Simulation summary

| compound | system | functional | remark | ionization energy averaged over both surfaces [eV] | electron affinity χ (two-surface average) [eV] | theoretical band gap (counting any surface states) [eV] |
|---|---|---|---|---|---|---|
| a free-standing (100) film of 3 cation layers cut from polar orthorhombic (Pca21) ZrO2 | polar axis c, bare | HSE06 on r2SCAN+rVV10 geometries | not checked against measurements; the film left that phase as it relaxed, and what it became depends on the search; the k-mesh can miss a band edge | 8.36 | 3.25 | 5.10 |